{"compound": "Al2MoO6", "space_group": "P-31m", "method": "DFT-r2SCAN", "crystallographic density Dx [g/cm^3]": 4.89, "energy relative to competing phases [meV per atom]": 83, "energy of cohesion [eV atom⁻¹]": 6.01}
{"compound": "Cu2ZnMnIn2O6", "space_group": "Pm, No. 6", "method": "r2SCAN+U", "K0 [GPa]": 125}